Calculated properties

We ran hybrid DFT (HSE06) on Ag2SbAlSe4 (space group I-4) and found that its computed minimum direct band gap is 1.855 eV, its m_h* (harmonic average over directions) is 0.605 mₑ, its C11 is 55.18 GPa, its C12 is 42.52 GPa, its C13 is 42.70 GPa and its C33 is 58.36 GPa.